Calculated properties

At the ωB97M-V/C-PCM//B3LYP-D4 level, the aqueous cleavage of the Ge-Ge bond of GeH(GeH3)(OH)-GeH3 (a cluster model of germanium) by HF with H3O⁺ (explicit solvation by 3 extra waters, 1 molar etchant in preassociated form, associative channel) (remark: this method missed its lab check; in ωB97M-V/SMD it lies below a neighboring minimum, so is no barrier from that side) shows a G_rel of the 3rd TS (H transfer, T = 25 °C, zero at separated reactants) of 156.0 kJ/mol.
At the LC-ωPBE-D3(BJ)/SMD//B3LYP-D4 level, the aqueous cleavage of the Ge-Ge bond of Ge(OH)2F-GeH3 (a cluster model of germanium) by water (3 further explicit waters, in pure water, associative path) (remark: this method missed its lab check; in ωB97M-V/SMD it lies below a neighboring minimum, so is no barrier from that side) shows a G_rel of the 3rd TS (H transfer, T = 25 °C, zero at separated reactants) of 165.3 kJ/mol.
According to PBE0-D3(BJ)/SMD//B3LYP-D4, the aqueous acid hydrolysis with H3O⁺ of the Ge–O bond of GeF3–OSi(OH)3 (cluster model of Ge silicate) (with 3 extra explicit water molecules and 1 M etchant, via an associative route) (remark: this method missed its lab check; in ωB97M-V/SMD it lies below a neighboring minimum, so is no barrier from that side) has a G_rel of the 3rd TS (H transfer, T = 25 °C, zero at separated reactants) of -2.0 kJ/mol.
According to r2SCAN-D4/SMD//B3LYP-D4, the aqueous cleavage of the Si-O bond of Si(OH)F2-OH by HF (3 further explicit waters, etchant at 1 mol/L, associative path) (remark: this method missed its lab check; the vibrations don't confirm a saddle) has a TS3 free energy vs. free reactants (Si-O bond rupture, 25 °C) of 18.4 kJ/mol.
According to LC-ωPBE-D3(BJ)/SMD//B3LYP-D4, Si-N cleavage by aqueous HF/HCl in a Si(CH3)2(NH2)-NHSiH3 cluster representing SiCN (explicit solvation by 3 extra waters, 1 molar etchant in preassociated form, associative channel) (remark: this method missed its lab check; the vibrations don't confirm a saddle) has a TS3 free energy vs. free reactants (Si-N bond rupture, 25 °C) of -56.5 kJ/mol.
At the ωB97M-V/C-PCM//B3LYP-D4 level, acid hydrolysis of the Ge–O bond in the GeO2 cluster model Ge(OGeH3)2(OH)-OGeH3 by aqueous H3O⁺ (with 3 extra explicit water molecules and 1 M etchant, via an associative route) (remark: this method missed its lab check; probably too high, as the hydronium must stay beside the bond) shows a TS3 free energy vs. free reactants (Ge-O bond rupture, 25 °C) of 45.7 kJ/mol and a G(product complex) − G(separated reactants) at 25 °C of 38.1 kJ/mol.
According to r2SCAN-D4/SMD//B3LYP-D4, the reaction Hf(OH)3-OHf(OH)3 + HO2⁻ (aq, Hf-O cleavage, anion O-O bond kept, HfO2 cluster model) (3 added explicit waters, c(etchant) = 1 mol/L, via initial addition of the new group to the metal) (remark: this method missed its lab check; in ωB97M-V/SMD it lies below a neighboring minimum, so is no barrier from that side; includes the metal's uptake of water; the metal may hold too few waters; forms with a further bridge, which can be much lower, were left out) has a G_rel of the 3rd TS (H transfer, T = 25 °C, zero at separated reactants) of -155.0 kJ/mol.
According to r2SCAN-D4/SMD//B3LYP-D4, the wet-etch step in which aqueous HF2⁻ breaks the Sc-O bond of the Sc2O3 cluster model Sc(OH)F(H2O)-OSc(OH)2(H2O) (3 added explicit waters, c(etchant) = 1 mol/L, via initial addition of the new group to the metal) (remark: this method missed its lab check; in ωB97M-V/SMD it lies below a neighboring minimum, so is no barrier from that side; includes the metal's uptake of water; the metal may hold too few waters; forms with a further bridge, which can be much lower, were left out) has a ΔG(separated reactants → TS3) at 25 °C with 2 H transfers in TS3 of -119.5 kJ/mol.
At the ωB97M-V/SMD//B3LYP-D4 level, the aqueous cleavage of the Si-N bond of Si(NH2)(OH)2-N(SiH3)2 (a cluster model of silicon nitride) by HF (3 further explicit waters, etchant at 1 mol/L, associative path) (remark: this method missed its lab check; in ωB97M-V/SMD it lies below a neighboring minimum, so is no barrier from that side) shows a G_rel of the 3rd TS (H transfer, T = 25 °C, zero at separated reactants) of 36.0 kJ/mol.
According to ωB97M-V/C-PCM//B3LYP-D4, the aqueous cleavage of the Si-P bond of SiH2(OH)-PH2 (a cluster model of phosphorus-doped silicon) by HF with H3O⁺ (explicit solvation by 3 extra waters, 1 molar etchant in preassociated form, associative channel) (remark: this method missed its lab check; no saddle was found, so a constrained structure stands in for it; in ωB97M-V/SMD it lies below a neighboring minimum, so is no barrier from that side) has a ΔG‡ for Si-O bond formation via TS3 measured from the separated reactants at 25 °C of -6.3 kJ/mol.
At the ωB97M-V/C-PCM//B3LYP-D4 level, the aqueous cleavage of the Si-Si bond of Si(OH)3-SiH2CH3 (a cluster model of carbon-doped silicon) by F⁻ (3 further explicit waters, etchant at 1 mol/L, associative path) (remark: this method missed its lab check; in ωB97M-V/SMD it lies below a neighboring minimum, so is no barrier from that side) shows a G_rel of the 3rd TS (H transfer, T = 25 °C, zero at separated reactants) of 37.9 kJ/mol.
At the DLPNO-CCSD(T)/CBS//B3LYP-D4 plus ωB97M-V/SMD solvation level, the wet-etch step in which aqueous HF2⁻ breaks the Ge-Si bond of the SiGe cluster model GeH2F-SiH3 (with 3 extra explicit water molecules and 1 M etchant, via an associative route) (remark: this method missed its lab check; in ωB97M-V/SMD it lies below a neighboring minimum, so is no barrier from that side) shows a Gibbs energy ΔG at 25 °C of the third TS referenced to the separated reactants (Ge–F bond formation accompanied by 2 hydrogen transfers) of 160.9 kJ/mol.
According to PBE0-D3(BJ)/SMD//B3LYP-D4, the aqueous cleavage of the Si-O bond of Si(OH)2F-OH by H3PO4 with H3O⁺ (3 further explicit waters, etchant at 1 mol/L, its parts already together, associative path) (remark: this method missed its lab check) has a TS3 free energy vs. free reactants (Si-O bond rupture, 25 °C) of 46.0 kJ/mol and a G(product complex) − G(separated reactants) at 25 °C of 15.7 kJ/mol.
At the ωB97M-V/SMD//B3LYP-D4 level, the reaction of the F⁻ anion with the silicon nitride model compound Si(OH)3-NHSiH3 to break the Si–N bond under aqueous conditions (with 4 extra explicit water molecules and 1 M etchant, via an associative route) (remark: this method missed its lab check; in ωB97M-V/SMD it lies below a neighboring minimum, so is no barrier from that side) shows a G_rel of the 3rd TS (H transfer, T = 25 °C, zero at separated reactants) of 47.5 kJ/mol and a ΔG(TS4) vs. separated reactants (Si–N cleavage, 25 °C) of 28.9 kJ/mol.
At the PBE0-D3(BJ)/SMD//B3LYP-D4 level, Ga–Sb bond cleavage in Ga(OH)2(H2O)-SbH2 (a cluster model of GaSb) by H3PO4 in aqueous solution (3 added explicit waters, c(etchant) = 1 mol/L, via initial addition of the new group to the metal) (remark: this method missed its lab check; in ωB97M-V/SMD it lies below a neighboring minimum, so is no barrier from that side; the vibrations don't confirm a saddle; includes the metal's uptake of water; the metal may hold too few waters) shows a TS3 free energy vs. free reactants (Ga-Sb bond rupture, 25 °C) of 21.7 kJ/mol.
According to r2SCAN-D4/SMD//B3LYP-D4, aqueous-phase H3PO4 attack cleaving the Ge–N linkage of the GeF3-NHGe(OH)3 cluster representing an oxidized germanium nitride surface (with 3 extra explicit water molecules and 1 M etchant, via an associative route) (remark: this method missed its lab check; in ωB97M-V/SMD it lies below a neighboring minimum, so is no barrier from that side) has a ΔG‡ for Ge-O bond formation via TS3 measured from the separated reactants at 25 °C of -24.5 kJ/mol.
At the ωB97M-V/C-PCM//B3LYP-D4 level, the aqueous cleavage of the Si-O bond of Si(NH2)(OH)2-OSiH3 (a cluster model of silicon oxynitride) by OH⁻ with N(CH3)4⁺ (3 further explicit waters, etchant at 1 mol/L, its parts already together, associative path) (remark: this method missed its lab check; in ωB97M-V/SMD it lies below a neighboring minimum, so is no barrier from that side) shows a G_rel of the 3rd TS (H transfer, T = 25 °C, zero at separated reactants) of -7.4 kJ/mol.
At the PBE0-D3(BJ)/SMD//B3LYP-D4 level, the wet-etch step in which aqueous OH⁻ breaks the Si-N bond of the SiCN cluster model SiF3-NHSi(CH3)3 (with 3 extra explicit water molecules and 1 M etchant, via an associative route) (remark: this method missed its lab check; in ωB97M-V/SMD it lies below a neighboring minimum, so is no barrier from that side) shows a G_rel of the 3rd TS (H transfer, T = 25 °C, zero at separated reactants) of -20.6 kJ/mol.
According to LC-ωPBE-D3(BJ)/SMD//B3LYP-D4, the breaking of the silicon-silicon bond in SiF3-Si(OH)3 (a molecular model of silicon) by HF under aqueous conditions (with 3 extra explicit water molecules and 1 M etchant, via an associative route) (remark: this method missed its lab check; in ωB97M-V/SMD it lies below a neighboring minimum, so is no barrier from that side) has a G_rel of the 3rd TS (H transfer, T = 25 °C, zero at separated reactants) of 78.9 kJ/mol.
According to ωB97M-V/SMD//B3LYP-D4, the OH⁻ + N(CH3)4⁺ cleavage of SiH3-H at its Si-H bond in water (explicit solvation by 3 extra waters, 1 molar etchant in preassociated form, associative channel) (remark: this method missed its lab check; in ωB97M-V/SMD it lies below a neighboring minimum, so is no barrier from that side) has a G_rel of the 3rd TS (H transfer, T = 25 °C, zero at separated reactants) of 30.8 kJ/mol.
At the DLPNO-CCSD(T)/CBS//B3LYP-D4 plus ωB97M-V/SMD solvation level, the reaction of the F⁻ anion with the silicon nitride model compound Si(NH2)3-NH2 to break the Si–N bond under aqueous conditions (with 4 extra explicit water molecules and 1 M etchant, via an associative route) (remark: this method missed its lab check) shows a TS3 free energy vs. free reactants (Si-N bond rupture, 25 °C) of 50.5 kJ/mol and a G(product complex) − G(separated reactants) at 25 °C of -15.0 kJ/mol.
According to ωB97M-V/SMD//B3LYP-D4, the H3PO4-facilitated reaction of water with SiH(SiH3)F-SiH3 (a silicon cluster model) that breaks the Si–Si bond in aqueous solution (with 3 extra explicit water molecules and 1 M etchant, via an associative route) (remark: this method missed its lab check; in ωB97M-V/SMD it lies below a neighboring minimum, so is no barrier from that side) has a ΔG(separated reactants → TS3) at 25 °C with 3 H transfers in TS3 of 101.5 kJ/mol.
At the ωB97M-V/C-PCM//B3LYP-D4 level, Ge–O bond cleavage in Ge(OH)3-OGe(OH)3 (a cluster model of GeO2) by H3PO4 in aqueous solution (with 6 extra explicit water molecules and 1 M etchant, via an associative route) (remark: this method missed its lab check; no saddle was found, so a constrained structure stands in for it) shows a TS3 free energy vs. free reactants (Ge-O bond rupture, 25 °C) of 39.1 kJ/mol.
At the LC-ωPBE-D3(BJ)/SMD//B3LYP-D4 level, the wet-etch step in which aqueous HF2⁻ breaks the Ge-O bond of the GeO2 cluster model Ge(OH)3-OGe(OH)3 (with 6 extra explicit water molecules and 1 M etchant, via an associative route) (remark: this method missed its lab check; in ωB97M-V/SMD it lies below a neighboring minimum, so is no barrier from that side; the vibrations don't confirm a saddle) shows a TS3 free energy vs. free reactants (Ge-O bond rupture, 25 °C) of 15.1 kJ/mol.